amorphous ternary oxide containing indium and gallium in a mole ratio of 2 to 1, H atom (neighbours Ga at 1.54 Å (which has 4 O); nearest O at 2.59 and 2.59 Å; H at 2.26 Å) at an O vacancy holding two H (charge 0; as two H on metals; the missing O was bonded to 1 In and 2 Ga; nearest metals Ga at 1.9 Å, Ga at 2.0 Å, In at 2.5 Å, In at 3.1 Å and In at 3.3 Å) by HSE06 on r2SCAN geometries (remark: such values missed their lab check, which had only other elements; a learned potential made the glass) → ²H QCC (C_Q) 0.077 MHz, quadrupolar asymmetry 0.06
amorphous form of Ga₂O₃, H atom (of a hydroxyl; nearest O at 0.991 and 1.68 Å; its O has Ga at 1.86 Å (which has 4 O), Ga at 1.91 Å (5 O)) at interstitial H (charge -1; as a hydroxyl; nearest metals Ga at 2.5 Å, Ga at 2.5 Å, Ga at 2.7 Å, Ga at 3.2 Å and Ga at 3.2 Å) by LAK on r2SCAN geometries (remark: such values missed their lab check, which had only other elements; a learned potential made the glass; metals trap two of the electrons) → ²H QCC (C_Q) 0.209 MHz, quadrupolar asymmetry 0.10
amorphous In-Zn oxide (In:Zn = 1:3), H atom (of a hydroxyl; nearest O at 0.986 and 1.91 Å; its O has Zn at 2.09 Å (which has 4 O), In at 2.19 Å (6 O), In at 2.34 Å (6 O)) at interstitial H (charge +1; as a hydroxyl; nearest metals Zn at 2.4 Å, Zn at 2.4 Å, Zn at 2.6 Å, In at 2.6 Å and In at 2.9 Å) by HSE06 on r2SCAN geometries (remark: such values missed their lab check, which had only other elements; a learned potential made the glass) → ²H QCC (C_Q) 0.237 MHz, quadrupolar asymmetry 0.04
amorphous Ga-Zn oxide (Ga:Zn = 1:5), H atom (neighbours Zn at 1.61 Å (which has 3 O), Ga at 1.84 Å (4 O); nearest O at 2.44 and 2.51 Å) at an O vacancy holding one H (charge -1; as H on metal; the missing O was bonded to 1 Ga and 3 Zn; nearest metals Ga at 1.6 Å, Zn at 1.8 Å, Zn at 2.1 Å, Zn at 2.7 Å and Ga at 3.2 Å) by LAK on r2SCAN geometries (remark: such values missed their lab check, which had only other elements; a learned potential made the glass; metals trap two of the electrons, and in HSE06 such forms are almost never as stable as charge +1) → ²H QCC (C_Q) 0.049 MHz, quadrupolar asymmetry 0.81
amorphous ternary oxide containing indium and gallium in a mole ratio of 1 to 2, H atom (of a hydroxyl; nearest O at 0.981 and 1.86 Å; its O has Ga at 1.81 Å (which has 4 O), Ga at 2.06 Å (4 O)) at interstitial H (charge -1; as a hydroxyl; nearest metals Ga at 2.4 Å, Ga at 2.5 Å, Ga at 2.7 Å, Ga at 2.8 Å and In at 3.2 Å) by LAK on r2SCAN geometries (remark: such values missed their lab check, which had only other elements; a learned potential made the glass; it may ionize in a larger cell; metals trap two of the electrons, and in HSE06 such forms are almost never as stable as charge +1) → ²H QCC (C_Q) 0.240 MHz, quadrupolar asymmetry 0.09
a-InGaZnO₄ obtained at a quenching rate of 3 K ps⁻¹, H atom (neighbours In at 1.79 Å (which has 3 O), Ga at 1.95 Å (4 O); nearest O at 2.27 and 2.58 Å) at an O vacancy with one H 2.9 Å away (charge -1; as H on metal; the missing O was bonded to 3 In; the metals nearest to the vacant site are In at 1.9 Å, In at 1.9 Å, In at 2.0 Å, Zn at 2.9 Å and Ga at 3.5 Å) by LAK on r2SCAN geometries (remark: such values missed their lab check, which had only other elements; a learned potential made the glass; metals trap two of the electrons, and in HSE06 such forms are almost never as stable as charge +1; includes a lasting rearrangement of the glass) → ²H QCC (C_Q) 0.054 MHz, quadrupolar asymmetry 0.31
amorphous In-Ga-Zn oxide (In:Ga:Zn = 3:1:2), H atom (neighbours Ga at 1.71 Å (which has 4 O), In at 1.97 Å (5 O); nearest O at 2.44 and 2.53 Å) at an O vacancy holding one H (charge +1; as H on metal; the missing O was bonded to 3 In and 1 Ga; nearest metals Ga at 1.9 Å, In at 2.2 Å, In at 2.3 Å, In at 2.7 Å and Zn at 3.0 Å) by HSE06 on r2SCAN geometries (remark: such values missed their lab check, which had only other elements; a learned potential made the glass; the sign means little, as η is near 1) → ²H QCC (C_Q) -0.040 MHz, quadrupolar asymmetry 0.96
amorphous ternary oxide containing indium and zinc in a mole ratio of 5 to 1, H atom (of a hydroxyl; nearest O at 0.978 and 1.84 Å; its O has In at 2.09 Å (which has 5 O), In at 2.16 Å (6 O)) at an O vacancy holding two H (charge +2; as one H on metal and a hydroxyl; the missing O was bonded to 2 In and 1 Zn; nearest metals Zn at 1.8 Å, In at 2.2 Å, In at 2.5 Å, In at 3.4 Å and In at 3.4 Å) by HSE06 on r2SCAN geometries (remark: such values missed their lab check, which had only other elements; a learned potential made the glass) → ²H QCC (C_Q) 0.254 MHz, quadrupolar asymmetry 0.07
amorphous ternary oxide containing gallium and zinc in a mole ratio of 1 to 1, H atom (neighbours Ga at 1.77 Å (which has 4 O), Ga at 1.77 Å (3 O); nearest O at 2.50 and 2.52 Å) at an O vacancy holding two H (charge +2; as one H on metal and a hydroxyl; the missing O was bonded to 2 Ga and 1 Zn; nearest metals Ga at 1.7 Å, Ga at 1.9 Å, Zn at 2.3 Å, Zn at 2.7 Å and Ga at 3.4 Å) by r²SCAN (remark: such values missed their lab check, which had only other elements; a learned potential made the glass) → ²H QCC (C_Q) 0.071 MHz, quadrupolar asymmetry 0.11
amorphous Ga-Zn oxide (Ga:Zn = 5:1), H atom (neighbours Ga at 1.69 Å (which has 4 O), Zn at 1.74 Å (4 O); nearest O at 2.44 and 2.53 Å) at an O vacancy holding two H (charge 0; as two H on metals; the missing O was bonded to 3 Ga; nearest metals Ga at 1.8 Å, Ga at 2.1 Å, Ga at 2.2 Å, Ga at 3.1 Å and Zn at 3.4 Å) by LAK on r2SCAN geometries (remark: such values missed their lab check, which had only other elements; a learned potential made the glass) → ²H QCC (C_Q) 0.048 MHz, quadrupolar asymmetry 0.81
In-Ga-Zn oxide (amorphous, 5:1:6 metal atomic ratio), H atom (of a hydroxyl; nearest O at 0.991 and 1.80 Å; its O has Zn at 1.96 Å (which has 4 O), Ga at 2.15 Å (5 O), In at 2.31 Å (5 O)) at interstitial H (charge -1; as a hydroxyl; nearest metals Ga at 2.4 Å, In at 2.5 Å, Ga at 2.5 Å, Zn at 2.6 Å and Zn at 2.6 Å) by HSE06 on r2SCAN geometries (remark: such values missed their lab check, which had only other elements; a learned potential made the glass; it may ionize in a larger cell; metals trap two of the electrons, and in HSE06 such forms are almost never as stable as charge +1; includes a lasting rearrangement of the glass) → ²H QCC (C_Q) 0.220 MHz, quadrupolar asymmetry 0.04
amorphous In-Zn oxide (In:Zn = 1:5), H atom (neighbours Zn at 1.68 Å (which has 3 O), In at 2.21 Å (5 O); nearest O at 2.59 and 2.86 Å) at an O vacancy holding one H (charge +1; as H on metal; the missing O was bonded to 2 In and 2 Zn; nearest metals Zn at 1.9 Å, In at 2.2 Å, In at 2.4 Å, Zn at 2.7 Å and Zn at 3.6 Å) by LAK on r2SCAN geometries (remark: such values missed their lab check, which had only other elements; a learned potential made the glass) → ²H QCC (C_Q) 0.051 MHz, quadrupolar asymmetry 0.31
amorphous ternary oxide containing indium and zinc in a mole ratio of 2 to 1, H atom (neighbours In at 1.87 Å (which has 5 O), In at 1.92 Å (4 O); nearest O at 2.59 and 2.59 Å) at interstitial H (charge -1; as H on metal; nearest metals In at 1.9 Å, In at 1.9 Å, In at 2.5 Å, In at 3.1 Å and In at 3.4 Å) by HSE06 on r2SCAN geometries (remark: such values missed their lab check, which had only other elements; a learned potential made the glass; the structure isn't a minimum in HSE06; usually not the lowest form at this charge; includes a lasting rearrangement of the glass) → ²H QCC (C_Q) -0.038 MHz, quadrupolar asymmetry 0.79
In-Ga-Zn oxide (amorphous, 2:3:1 metal atomic ratio), H atom (of a hydroxyl; nearest O at 0.978 and 2.13 Å; its O has In at 2.23 Å (which has 4 O), In at 2.28 Å (6 O), In at 2.40 Å (6 O)) at an O vacancy holding two H (charge +2; as one H on metal and a hydroxyl; the missing O was bonded to 2 In and 1 Ga; nearest metals Ga at 1.8 Å, In at 2.1 Å, In at 2.5 Å, Ga at 2.9 Å and Zn at 3.1 Å) by r²SCAN (remark: such values missed their lab check, which had only other elements; a learned potential made the glass) → ²H QCC (C_Q) 0.260 MHz, quadrupolar asymmetry 0.04
amorphous ternary oxide containing indium and zinc in a mole ratio of 1 to 2, H atom (neighbours In at 1.84 Å (which has 5 O), Zn at 1.87 Å (4 O); nearest O at 2.45 and 2.80 Å) at an O vacancy holding one H (charge +1; as H on metal; the missing O was bonded to 3 In and 2 Zn; nearest metals Zn at 1.9 Å, In at 2.1 Å, In at 2.5 Å, In at 2.7 Å and Zn at 2.7 Å) by r²SCAN (remark: such values missed their lab check, which had only other elements; a learned potential made the glass) → ²H QCC (C_Q) 0.046 MHz, quadrupolar asymmetry 0.44
amorphous ternary oxide containing gallium and zinc in a mole ratio of 1 to 2, H atom (of a hydroxyl; nearest O at 1.005 and 1.72 Å; its O has Ga at 1.94 Å (which has 4 O), Zn at 2.04 Å (4 O), Zn at 2.18 Å (2 O)) at interstitial H (charge -1; as a hydroxyl; nearest metals Ga at 2.5 Å, Zn at 2.6 Å, Zn at 2.7 Å, Zn at 2.8 Å and Ga at 2.8 Å) by r²SCAN (remark: such values missed their lab check, which had only other elements; a learned potential made the glass; metals trap two of the electrons, and in HSE06 such forms are almost never as stable as charge +1) → ²H QCC (C_Q) 0.185 MHz, quadrupolar asymmetry 0.04
amorphous ternary oxide containing indium and gallium in a mole ratio of 3 to 1, H atom (of a hydroxyl; nearest O at 0.972 and 2.11 Å; its O has In at 2.25 Å (which has 6 O), In at 2.25 Å (6 O), In at 2.63 Å (6 O)) at interstitial H (charge +1; as a hydroxyl; nearest metals Ga at 2.5 Å, In at 2.5 Å, In at 2.6 Å, In at 2.6 Å and In at 3.1 Å) by LAK on r2SCAN geometries (remark: such values missed their lab check, which had only other elements; a learned potential made the glass) → ²H QCC (C_Q) 0.273 MHz, quadrupolar asymmetry 0.06
amorphous In-Ga-Zn oxide (In:Ga:Zn = 10:1:1), H atom (of a hydroxyl; nearest O at 0.992 and 1.71 Å; its O has Ga at 1.94 Å (which has 5 O), In at 2.31 Å (4 O), In at 2.52 Å (6 O)) at interstitial H (charge -1; as a hydroxyl; nearest metals Ga at 2.5 Å, In at 2.7 Å, In at 2.9 Å, In at 2.9 Å and In at 2.9 Å) by HSE06 on r2SCAN geometries (remark: such values missed their lab check, which had only other elements; a learned potential made the glass; metals trap two of the electrons, and in HSE06 such forms are almost never as stable as charge +1) → ²H QCC (C_Q) 0.212 MHz, quadrupolar asymmetry 0.06